[DD-RSH-CAM] tetragonal BaTiO3 (P4mm, #99), substitutional vanadium impurity at the Ba site (remark: the perfect host is probably unstable at 0 K; less sure for a partly filled d or f shell; this method missed its lab check): transition level above valence band (+3/+1) = 1.84 eV, transition level below conduction band (+3/+1) = 2.47 eV, transition level above valence band (+1/0) = 3.65 eV, transition level below conduction band (+1/0) = 0.66 eV
[PBEsol on HSE06 geometries] alpha-GaN, Fe_Ga-Sn_Ga, charge +1, spin 5/2, about Cs symmetry, nucleus: Ga with 4 N at 1.92 to 1.97 Å, 3.23 Å from the atom with the most spin, mean of 2 alike (remark: the isotropic part lacks core polarization): isotropic ⁶⁹Ga hyperfine coupling a = 11.2 MHz, axial ⁶⁹Ga hyperfine coupling b (A∥ = a + 2b) = 1.33 MHz
[GGA-PBEsol] Ta60N15O25 (amorphous), amorphized by a melt-quench cycle (remark: a learned potential made the glass): typical distance from N to the nearest N = 2.94 Å, typical distance from N to the nearest O = 2.74 Å, typical distance from N to the nearest Ta = 2.05 Å, typical distance from O to the nearest O = 2.60 Å, typical distance from O to the nearest Ta = 2.02 Å, typical distance from Ta to the nearest Ta = 2.77 Å
[r²SCAN with semicore states] amorphous indium-zinc oxide (1:5 In:Zn), O atom (bonded to 4 Zn at 1.97 to 2.03 Å), pristine structure from quench run 3 (remark: such values missed their lab check; a learned potential made the glass): quadrupole coupling C_Q of ¹⁷O = -2.24 MHz